Simulation summary

NH2/NH-terminated amorphous Si3N4 (4.3 NH2/nm², 4.3 NH/nm²), reaction N-H* + Si3H8 → N-SiH(SiH3)2* + H2, 1.16 nm² supercell, gas pressure 10 Pa by transition-state theory on HSE06-D3(BJ)//r2SCAN+rVV10 (remark: r2SCAN+rVV10 missed its lab check on sticking probabilities; a higher saddle may lie on the way; a lower path may exist; its edge-sharing tetrahedra may be unusually reactive; one patch of a glass that a learned potential made; the slab has a lower form; with estimated vibrations) → log10 of the surface reaction rate constant relative to the adsorbed state, k in s⁻¹, T = 250 °C -1.3
otherwise clean GaAs(110) surface, reaction H* + H* → H2(g) (recombinative desorption) at two bonded surface atoms (Ga-H and As-H), 1.35 nm² supercell by transition-state theory on rev-vdW-DF2//r2SCAN+rVV10 (remark: r2SCAN+rVV10 missed its lab check on barriers; a higher saddle may lie on the way) → common logarithm of the reaction rate constant over the barrier (s⁻¹) at T = 400 °C 4.0, common logarithm of the reaction rate constant over the barrier (s⁻¹) at T = 550 °C 5.7, common logarithm of the reaction rate constant over the barrier (s⁻¹) at T = 700 °C 6.9
gallium(III) phosphide, (V_Ga–V_P) defect complex, +1 charge state, S = 1/2, symmetry close to Cs by PBEsol on HSE06 geometries → total gallium spin population 0.12 electrons, total phosphorus spin population 0.88 electrons
monoclinic gallium(III) oxide, (C_O–F_O) defect complex, charge +1, on the O site with 3 Ga at 1.84 to 1.94 Å, atom: C with 1 O at 1.62 Å and 3 Ga at 1.93 to 1.95 Å, part of the defect by HSE06 ΔSCF on r2SCAN geometries (remark: such values missed their lab check) → C 1s BE shift referenced to the C_i defect with charge +4 -8.24 eV
Pca2₁ Hf0.5Zr0.5O2 with 18.8% Ga on cation sites, compensated by vacancies on 4.69% of O sites, fully relaxed, single Hf13Zr13Ga6O61 SQS by HSE06 (remark: not checked against measurements) → VRH bulk modulus 162 GPa, isotropic aggregate shear modulus, (GV + GR)/2 77 GPa
bare copper(111), reaction [C4H9S]* + Hf(MeCp)2Me(OMe) → Me* + [C4H9S]Hf(MeCp)2(OMe)* (Hf(MeCp)2Me(OMe) = methoxo(methyl)bis(methylcyclopentadienyl)hafnium) at a full inhibitor layer of butanethiol (bound by BuSH → C4H9S* + ½ H2; 6.1 per nm²), 1.48 nm² supercell, gas pressure 10 Pa by transition-state theory on r2SCAN+rVV10 (remark: not checked against measurements; a higher saddle may lie on the way; a product has no bond to the surface, and might desorb; a surface atom is drawn up, over an unknown barrier; an inhibitor lifts off the surface, over an unknown barrier; from a constrained structure, not a true saddle; includes a rearrangement of the surface; the top may be a constrained point on the way into the layer; with estimated vibrations) → base-10 logarithm of the reverse rate coefficient in s⁻¹ at 250 °C 5.8
dissociation of adsorbed SiBr2 into adsorbed SiBr and Br on Si/Ti-terminated C54 TiSi2(131) (a < b < c setting) by RPBE//rev-vdW-DF2 (remark: no saddle, as the path falls straight to the products; a reactant or product has no intact minimum) → barrier along the proposed path, relative to the gas-phase reactant -2.70 eV
ZrO2:Ba (6.25 cat%) in the monoclinic P21/c phase with compensating V_O on 3.12% of sites, on a (111) polar-phase template at +2% epitaxial strain, in its own energetically favored orientation, one Zr30Ba2O62 quasirandom configuration by r2SCAN+rVV10 (remark: not checked against measurements) → min(apc, bpc, cpc) 4.998 Å, bpc (apc ≤ bpc ≤ cpc) 5.189 Å, max(apc, bpc, cpc) 5.364 Å
the aqueous oxidation of the Si-Si bond of Si(SiH3)2(OH)-SiH3 (a cluster model of silicon) by H2O2 with H3O⁺, 3 further explicit waters, etchant at 1 mol/L, its parts already together, one-step oxidation by PBE0-D3(BJ)/SMD//B3LYP-D4 (remark: this method missed its lab check) → Gibbs free energy of the reactant complex relative to the separated reactants at 25 °C 10.4 kJ mol⁻¹, Gibbs energy of the transition state relative to the separated reactants (2 Si-O bonds form, Si-Si breaks, O-O breaks and 3 H transfers, 25 °C) 102.1 kJ/mol, Gibbs free energy of the product complex relative to the separated reactants at 25 °C -492.5 kJ mol⁻¹
monoclinic Al7ScN8 in Cm, H_N defect, ordered alloy, Wyckoff 4b, NN: 3 Al + 1 Sc, d_avg = 1.91 Å, growth limit of lowest defect formation energy, Δμ(H) = -0.71 eV, Δμ(N) = -3.05 eV vs. elements by r2SCAN with HSE06 band edges (remark: the host itself is unstable; the chemical potentials are unsure; not checked against measurements) → energy of formation for net charge +2 with the electron chemical potential at the VBM -3.57 eV, energy of formation for net charge +1 with the electron chemical potential at the VBM -0.69 eV, energy of formation for net charge 0 with the electron chemical potential at the VBM 2.48 eV, energy of formation for net charge -1 with the electron chemical potential at the VBM 6.64 eV, energy of formation for net charge -2 with the electron chemical potential at the VBM 11.54 eV, formation energy for EF in the middle of the band gap 1.78 eV
unsupported 8-cation-layer (110) slab cleaved from ferroelectric o-ZrO2 (Pca21), polar c axis, coverage of 1 NH3 per 37 Å² on each face by one-shot HSE06 on r2SCAN+rVV10 orbitals and geometries (remark: not checked against measurements; sensitive to the arrangement of H; the k-mesh can miss a band edge) → mean electron affinity χ of the two faces, referenced to the bulk conduction band minimum 1.25 eV
cubic Rh3LuC in Pm-3m, r²SCAN geometry by r2SCAN + spin-orbit coupling + Boltzmann transport with a constant relaxation time (remark: the same calculation in r2SCAN missed its lab check on Hall coefficients for a constant mean free path; the mean Hall coefficient's sign depends on the scattering that is assumed) → ordinary Hall effect (OHE) coefficient at 295 K (weak field, negative for electrons) 89.5 ×10⁻¹⁰ m³/C
CH3CCH* on Ru(0001) by RPBE//rev-vdW-DF2 (remark: the same calculation in rev-vdW-DF2 missed its lab check) → adsorption energy, with more negative values meaning stronger binding -2.11 eV, formation energy referenced to gas-phase CH4 and H2 2.86 eV
4-layer stack of InSe in AbbA CaaC AccA CbbC stacking, stacking order: bottom → top, anions: uppercase by rev-vdW-DF2 (remark: not checked against measurements) → van der Waals gap between the facing atomic planes of layers 1 and 2 from the bottom 3.006 Å, van der Waals gap between the facing atomic planes of layers 2 and 3 from the bottom 3.075 Å, van der Waals gap between the facing atomic planes of layers 3 and 4 from the bottom 3.006 Å
OH-terminated α-cristobalite SiO2(101) with 4.9 single Si-OH groups per nm², band of the Ru-C stretch of CH bonded to two C and Ru (mixed with the skeletal bend at Ru bonded to five C and two O; skeletal bend at CH bonded to two C and Ru; one mode per cell) at the reacting site after the step O-H* + Ru(EtCp)(dmpd) → O-Ru(EtCp)* + Hdmpd (dmpd = 2,4-dimethylpentadienyl), 1.6 nm² surface cell by PBEsol (remark: not checked against measurements; the product may have lower forms; less sure, as it couples to atoms that were held; rough, from few k-points) → IR band intensity per simulation cell (sum over both field directions parallel to the surface) 1.6 km/mol
one Cl-for-Si substitution 2.7 Å deep in IrSi(011) with Si termination, shortest axis b, longest axis c by BEEF-vdW on rescaled rev-vdW-DF2 geometries (remark: the same calculation in rev-vdW-DF2 missed its lab check on pure metals; a whole plane shifted sideways, so it may depend on the slab's size) → reaction energy for substituting Cl for Si, consuming HCl(g) and yielding ½ H2(g) and Si(s) 4.85 eV